{"formula": "interstitial O near the interface of SiO2 on GaN(1-100)", "case": "0.5 Å into the amorphous SiO2 from interface 1, bonded to 2 Si at charge 0, bonded to 2 Si at charge -2", "xc": "r2SCAN", "remark": "one site in one model; one charge is only metastable; the defect moves or rebonds away from this site; the same calculation in HSE06 missed its lab check", "0/-1 trap level above the GaN valence band edge [eV]": 2.50}
{"formula": "an O vacancy near the interface of Al2SiO5 on GaN(0001)", "case": "2.6 Å into the amorphous Al2SiO5 from interface 1, the Ga face, (0001), of GaN against Al2SiO5, at a site bonded to 2 Si", "xc": "TASK", "remark": "one site in one model; a nearby site is lower; a lower state of another sort isn't counted; includes a wider rearrangement of the stack; not converged with the cell's size; a lower structure may be missing; the same calculation in HSE06 missed its lab check", "+2/0 trap level above the GaN valence band edge [eV]": 1.86}